{"formula": "VWO₄", "sg": "P1̄", "xc": "r²SCAN+U", "max. atomic moment [Bohr magnetons]": 1.53, "μ0M [T]": 0.00, "ferromagnetic stabilization energy relative to the lowest competing magnetic order [meV per magnetic atom]": -5}
{"formula": "NaBe₂F₅", "sg": "Cm", "xc": "r²SCAN+rVV10", "formation energy per atom [eV atom⁻¹]": -3.35}
{"formula": "Cs2Si2Se5", "sg": "I-42m", "xc": "HSEsol", "calculated VBM–CBM gap [eV]": 3.14}
{"formula": "BaFeSi2O6", "sg": "I4/m", "xc": "r²SCAN+U", "calculated Eg^dir [eV]": 3.68}
{"formula": "CrPSe₃", "sg": "C2/m", "xc": "DFT-r2SCAN", "average volume per atom [Å³ per atom]": 24.1}
{"formula": "CuICl", "sg": "Cm", "xc": "r²SCAN+rVV10", "net spin moment [Bohr magnetons per atom]": 0.00}
{"formula": "witherite (BaCO₃)", "sg": "Pnma", "xc": "G0W0 from r²SCAN (with r²SCAN's spin-orbit coupling added)", "calculated Eg^dir (G0W0+SOC) [eV]": 7.77, "calculated G0W0+SOC direct–fundamental gap difference [eV]": 0.00}
{"formula": "Fe₄O₃(PO₄)₂", "sg": "P1̄", "xc": "r²SCAN+rVV10", "net spin moment [Bohr magnetons per atom]": 0.00}
{"formula": "filled skutterudite NaFe₄Sb₁₂", "xc": "DFT-r2SCAN", "net spin moment [Bohr magnetons per atom]": 0.00}
{"formula": "In₂TiBr₆", "sg": "I4/m", "xc": "DD-r²SCANH with spin-orbit coupling", "calculated VBM–CBM gap [eV]": 2.02}
{"formula": "Ba₂TiTaO₆", "sg": "Fm3̄m", "xc": "DFT-r2SCAN", "average volume per atom [Å³ per atom]": 13.3}
{"formula": "CuFeS2", "sg": "I-42d", "xc": "DFT-r2SCAN", "max. atomic moment [Bohr magnetons]": 3.36, "μ0M [T]": 0.00, "experiment": "ordered moment = 3.85 μB (for Fe)"}